DFT results

Task: estimate the PBEsol result for CdHgZn2Se4 (P3m1) (P3m1 configuration, 40% heteroatomic pairs).
Answer: energy measured from that of the P3m1 ordering with an unlike-pair fraction of 20% -0.362 meV per atom

Q: What does PBEsol give for Cd2HgZn3Te6 (P3m1) (P3m1 configuration, 10% heteroatomic pairs)?
A: The energy measured from that of the P3m1 ordering with an unlike-pair fraction of 20% is -0.299 meV per atom.

Q: What does LDA give for Zr2SeTe3 (P-3m1) (P-3m1 order with 5% unlike pairs) (remark: doubtful: it includes the strain energy of another functional's geometry)?
A: The energy measured from that of the P3m1 ordering with an unlike-pair fraction of 20% is -0.641 meV per atom.

Q: What does PET-OMat-S (machine-learned potential) give for Nb2S3Se (P-3m1) (P-3m1 order with 20% unlike pairs) (remark: doubtful: it includes the strain energy of another functional's geometry)?
A: The energy measured from that of the P3m1 ordering with an unlike-pair fraction of 20% is 0.711 meV per atom.